compound	case	theory	d(Ti_ads–Al_surf), shortest [Å]	internal Ti-F bond length of the adsorbate [Å]
TiF adsorbed on Al-terminated γ-TiAl(110) precovered with 17.5 Al per nm²	1.37 nm² cell	rev-vdW-DF2	2.74	1.79